First-principles data

Q: What does r2SCAN meta-GGA give for Sr2RhAu (P21/m)?
A: The plasma frequency is 1.79 eV, the root-mean-square Fermi velocity is 3.41 ×10⁵ m/s, the ρ_0λ product is 60.2 ×10⁻¹⁶ Ω m², the minimum plasma energy ħω_p is 1.39 eV, the largest intraband plasma frequency is 2.05 eV and the best-axis ρλ is 42.0 ×10⁻¹⁶ Ω m².

Task: estimate the r2SCAN meta-GGA result for Au2 Ba3 Sr2 (C2/m).
Answer: plasma frequency 2.00 eV, root-mean-square Fermi velocity 3.13 ×10⁵ m/s, ρ_0λ product 41.7 ×10⁻¹⁶ Ω m², minimum plasma energy ħω_p 1.71 eV, largest intraband plasma frequency 2.14 eV and best-axis ρλ 36.7 ×10⁻¹⁶ Ω m²

Task: estimate the r2SCAN+rVV10 result for Na1 Pa1 Se2 (R-3m).
Answer: plasma frequency 1.16 eV, root-mean-square Fermi velocity 1.83 ×10⁵ m/s, ρ_0λ product 68.4 ×10⁻¹⁶ Ω m², minimum plasma energy ħω_p 0.16 eV, largest intraband plasma frequency 1.42 eV and best-axis ρλ 46.0 ×10⁻¹⁶ Ω m²

Task: estimate the r2SCAN meta-GGA result for As1 Co2 N1 Y1 (Cmcm).
Answer: plasma frequency 2.65 eV, root-mean-square Fermi velocity 2.65 ×10⁵ m/s, ρ_0λ product 20.6 ×10⁻¹⁶ Ω m², minimum plasma energy ħω_p 2.36 eV, largest intraband plasma frequency 2.94 eV and best-axis ρλ 17.9 ×10⁻¹⁶ Ω m²

Task: estimate the r2SCAN meta-GGA result for Ir2 Ta1 V1 (P4/mmm).
Answer: plasma frequency 4.95 eV, root-mean-square Fermi velocity 4.85 ×10⁵ m/s, ρ_0λ product 10.6 ×10⁻¹⁶ Ω m², minimum plasma energy ħω_p 4.56 eV, largest intraband plasma frequency 5.13 eV and best-axis ρλ 9.87 ×10⁻¹⁶ Ω m²

Task: estimate the r2SCAN meta-GGA result for Pd2AuBi (Fm-3m).
Answer: plasma frequency 6.16 eV, root-mean-square Fermi velocity 8.92 ×10⁵ m/s and ρ_0λ product 11.7 ×10⁻¹⁶ Ω m²

Q: What does r2SCAN meta-GGA give for Ag1 Pd5 (Pmmn)?
A: The plasma frequency is 4.99 eV, the root-mean-square Fermi velocity is 3.68 ×10⁵ m/s, the ρ_0λ product is 10.1 ×10⁻¹⁶ Ω m², the minimum plasma energy ħω_p is 4.92 eV, the largest intraband plasma frequency is 5.03 eV and the best-axis ρλ is 9.91 ×10⁻¹⁶ Ω m².

Q: What does r2SCAN meta-GGA give for CaMg2Ga2 (I4/mmm)?
A: The plasma frequency is 5.18 eV, the root-mean-square Fermi velocity is 6.88 ×10⁵ m/s, the ρ_0λ product is 14.0 ×10⁻¹⁶ Ω m², the minimum plasma energy ħω_p is 4.79 eV, the largest intraband plasma frequency is 5.37 eV and the best-axis ρλ is 13.2 ×10⁻¹⁶ Ω m².

Task: estimate the r2SCAN meta-GGA result for Sc3Se (Pnma).
Answer: plasma frequency 0.79 eV, root-mean-square Fermi velocity 1.43 ×10⁵ m/s, ρ_0λ product 124 ×10⁻¹⁶ Ω m², minimum plasma energy ħω_p 0.54 eV, largest intraband plasma frequency 0.92 eV and best-axis ρλ 95.5 ×10⁻¹⁶ Ω m²

Q: What does r2SCAN meta-GGA give for Al1 Ga1 Nb1 (Cmcm)?
A: The plasma frequency is 4.22 eV, the root-mean-square Fermi velocity is 5.85 ×10⁵ m/s, the ρ_0λ product is 17.2 ×10⁻¹⁶ Ω m², the minimum plasma energy ħω_p is 3.21 eV, the largest intraband plasma frequency is 5.31 eV and the best-axis ρλ is 11.0 ×10⁻¹⁶ Ω m².

Task: estimate the r2SCAN meta-GGA result for Co1 In1 Zr3 (C2/m).
Answer: plasma frequency 2.13 eV, root-mean-square Fermi velocity 2.21 ×10⁵ m/s, ρ_0λ product 26.1 ×10⁻¹⁶ Ω m², minimum plasma energy ħω_p 1.37 eV, largest intraband plasma frequency 3.03 eV and best-axis ρλ 13.9 ×10⁻¹⁶ Ω m²

Q: What does r2SCAN meta-GGA give for In1 S1 Zr2 (R3m)?
A: The plasma frequency is 3.54 eV, the root-mean-square Fermi velocity is 4.24 ×10⁵ m/s, the ρ_0λ product is 17.4 ×10⁻¹⁶ Ω m², the minimum plasma energy ħω_p is 2.15 eV, the largest intraband plasma frequency is 4.06 eV and the best-axis ρλ is 13.4 ×10⁻¹⁶ Ω m².

Task: estimate the r2SCAN meta-GGA result for In1 Ir2 Sn1 Sr1 (P4/nmm).
Answer: plasma frequency 3.75 eV, root-mean-square Fermi velocity 5.57 ×10⁵ m/s, ρ_0λ product 20.1 ×10⁻¹⁶ Ω m², minimum plasma energy ħω_p 3.57 eV, largest intraband plasma frequency 3.83 eV and best-axis ρλ 18.2 ×10⁻¹⁶ Ω m²

Q: What does r2SCAN meta-GGA give for In3Ga4Sn4 (Amm2)?
A: The plasma frequency is 6.41 eV, the root-mean-square Fermi velocity is 9.60 ×10⁵ m/s, the ρ_0λ product is 12.4 ×10⁻¹⁶ Ω m², the minimum plasma energy ħω_p is 5.55 eV, the largest intraband plasma frequency is 6.92 eV and the best-axis ρλ is 11.1 ×10⁻¹⁶ Ω m².

Task: estimate the r2SCAN meta-GGA result for BaMg2ZnGa (I4mm).
Answer: plasma frequency 4.24 eV, root-mean-square Fermi velocity 5.65 ×10⁵ m/s, ρ_0λ product 17.5 ×10⁻¹⁶ Ω m², minimum plasma energy ħω_p 3.75 eV, largest intraband plasma frequency 5.08 eV and best-axis ρλ 15.1 ×10⁻¹⁶ Ω m²

Q: What does r2SCAN meta-GGA give for Co9 Ti2 Y1 (R-3m)?
A: The plasma frequency is 2.81 eV, the root-mean-square Fermi velocity is 1.99 ×10⁵ m/s, the ρ_0λ product is 16.5 ×10⁻¹⁶ Ω m², the minimum plasma energy ħω_p is 2.75 eV, the largest intraband plasma frequency is 2.94 eV and the best-axis ρλ is 15.6 ×10⁻¹⁶ Ω m².

Q: What does r2SCAN meta-GGA give for As3 Ni4 Sr2 Zn1 (P-4m2)?
A: The plasma frequency is 3.76 eV, the root-mean-square Fermi velocity is 4.08 ×10⁵ m/s, the ρ_0λ product is 15.1 ×10⁻¹⁶ Ω m², the minimum plasma energy ħω_p is 2.78 eV, the largest intraband plasma frequency is 4.16 eV and the best-axis ρλ is 12.2 ×10⁻¹⁶ Ω m².

Q: What does r2SCAN meta-GGA give for Bi1 Ga2 Y5 (I4/mcm)?
A: The plasma frequency is 2.07 eV, the root-mean-square Fermi velocity is 2.53 ×10⁵ m/s, the ρ_0λ product is 31.3 ×10⁻¹⁶ Ω m², the minimum plasma energy ħω_p is 1.88 eV, the largest intraband plasma frequency is 2.41 eV and the best-axis ρλ is 23.0 ×10⁻¹⁶ Ω m².

Task: estimate the r2SCAN meta-GGA result for Au1 Cu1 Pt2 (R-3m).
Answer: plasma frequency 6.96 eV, root-mean-square Fermi velocity 8.04 ×10⁵ m/s, ρ_0λ product 8.31 ×10⁻¹⁶ Ω m², minimum plasma energy ħω_p 5.60 eV, largest intraband plasma frequency 7.55 eV and best-axis ρλ 7.01 ×10⁻¹⁶ Ω m²

Q: What does r2SCAN meta-GGA give for Cu1 La1 Pd4 Sn2 (R-3m)?
A: The plasma frequency is 5.18 eV, the root-mean-square Fermi velocity is 6.08 ×10⁵ m/s, the ρ_0λ product is 11.9 ×10⁻¹⁶ Ω m², the minimum plasma energy ħω_p is 3.20 eV, the largest intraband plasma frequency is 5.93 eV and the best-axis ρλ is 9.17 ×10⁻¹⁶ Ω m².

Task: estimate the r2SCAN meta-GGA result for B2 Mn1 W2 (Immm).
Answer: plasma frequency 4.97 eV, root-mean-square Fermi velocity 4.61 ×10⁵ m/s, ρ_0λ product 9.87 ×10⁻¹⁶ Ω m², minimum plasma energy ħω_p 4.74 eV, largest intraband plasma frequency 5.19 eV and best-axis ρλ 9.21 ×10⁻¹⁶ Ω m²

Q: What does r2SCAN meta-GGA give for Ni1 Rh5 V6 (Immm)?
A: The plasma frequency is 3.48 eV, the root-mean-square Fermi velocity is 2.87 ×10⁵ m/s, the ρ_0λ product is 13.2 ×10⁻¹⁶ Ω m², the minimum plasma energy ħω_p is 3.35 eV, the largest intraband plasma frequency is 3.61 eV and the best-axis ρλ is 12.4 ×10⁻¹⁶ Ω m².

Q: What does r2SCAN meta-GGA give for Fe3Ni8 (C2/m)?
A: The plasma frequency is 5.76 eV, the root-mean-square Fermi velocity is 4.09 ×10⁵ m/s, the ρ_0λ product is 9.95 ×10⁻¹⁶ Ω m², the minimum plasma energy ħω_p is 5.68 eV, the largest intraband plasma frequency is 5.86 eV and the best-axis ρλ is 9.39 ×10⁻¹⁶ Ω m².

Q: What does r2SCAN meta-GGA give for As1 Si2 Ti5 (I4/mcm)?
A: The plasma frequency is 2.55 eV, the root-mean-square Fermi velocity is 2.07 ×10⁵ m/s, the ρ_0λ product is 16.7 ×10⁻¹⁶ Ω m², the minimum plasma energy ħω_p is 2.50 eV, the largest intraband plasma frequency is 2.58 eV and the best-axis ρλ is 16.3 ×10⁻¹⁶ Ω m².

Task: estimate the r2SCAN meta-GGA result for CaMg2Pt (Cmcm).
Answer: plasma frequency 4.98 eV, root-mean-square Fermi velocity 6.28 ×10⁵ m/s, ρ_0λ product 13.5 ×10⁻¹⁶ Ω m², minimum plasma energy ħω_p 4.29 eV, largest intraband plasma frequency 5.85 eV and best-axis ρλ 10.1 ×10⁻¹⁶ Ω m²

Task: estimate the r2SCAN meta-GGA result for Al4 Cu1 (I4/m).
Answer: plasma frequency 9.71 eV, root-mean-square Fermi velocity 12.9 ×10⁵ m/s, ρ_0λ product 7.14 ×10⁻¹⁶ Ω m², minimum plasma energy ħω_p 9.31 eV, largest intraband plasma frequency 10.45 eV and best-axis ρλ 6.22 ×10⁻¹⁶ Ω m²

Q: What does r2SCAN meta-GGA give for Co1 Fe5 Ir6 (C2/m)?
A: The plasma frequency is 4.54 eV, the root-mean-square Fermi velocity is 4.30 ×10⁵ m/s, the ρ_0λ product is 11.1 ×10⁻¹⁶ Ω m², the minimum plasma energy ħω_p is 4.14 eV, the largest intraband plasma frequency is 5.21 eV and the best-axis ρλ is 8.70 ×10⁻¹⁶ Ω m².

Q: What does r2SCAN meta-GGA give for Be1 Ca1 O5 Os1 (C2/c)?
A: The plasma frequency is 1.12 eV, the root-mean-square Fermi velocity is 1.56 ×10⁵ m/s, the ρ_0λ product is 65.7 ×10⁻¹⁶ Ω m², the minimum plasma energy ħω_p is 0.47 eV, the largest intraband plasma frequency is 1.38 eV and the best-axis ρλ is 44.4 ×10⁻¹⁶ Ω m².

Q: What does r2SCAN meta-GGA give for Pd1 Pt9 Sc2 (P4/mmm)?
A: The plasma frequency is 4.42 eV, the root-mean-square Fermi velocity is 3.49 ×10⁵ m/s, the ρ_0λ product is 10.0 ×10⁻¹⁶ Ω m², the minimum plasma energy ħω_p is 3.42 eV, the largest intraband plasma frequency is 4.84 eV and the best-axis ρλ is 8.65 ×10⁻¹⁶ Ω m².

Task: estimate the r2SCAN+rVV10 result for Ni1 Pu2 Sb4 (P-4m2).
Answer: plasma frequency 2.05 eV, root-mean-square Fermi velocity 2.72 ×10⁵ m/s, ρ_0λ product 43.8 ×10⁻¹⁶ Ω m², minimum plasma energy ħω_p 0.78 eV, largest intraband plasma frequency 2.45 eV and best-axis ρλ 32.5 ×10⁻¹⁶ Ω m²

Task: estimate the r2SCAN meta-GGA result for Al1 C2 Hf4 N1 (P63/mmc).
Answer: plasma frequency 3.75 eV, root-mean-square Fermi velocity 4.59 ×10⁵ m/s, ρ_0λ product 16.6 ×10⁻¹⁶ Ω m², minimum plasma energy ħω_p 3.14 eV, largest intraband plasma frequency 4.02 eV and best-axis ρλ 14.3 ×10⁻¹⁶ Ω m²

Q: What does r2SCAN meta-GGA give for Sc2CoAs2 (P63/mmc)?
A: The plasma frequency is 1.42 eV, the root-mean-square Fermi velocity is 2.75 ×10⁵ m/s, the ρ_0λ product is 69.5 ×10⁻¹⁶ Ω m², the minimum plasma energy ħω_p is 1.32 eV, the largest intraband plasma frequency is 1.47 eV and the best-axis ρλ is 65.6 ×10⁻¹⁶ Ω m².